Simulation summary

[N12] Sn₂Pb₃Si₃ (Amm2, No. 38): average volume per atom = 30.8 Å³ per atom
[PET-OMat-S+D3(BJ) (machine-learned potential)] LiAgSe (Cmme): E_form = -0.63 eV/atom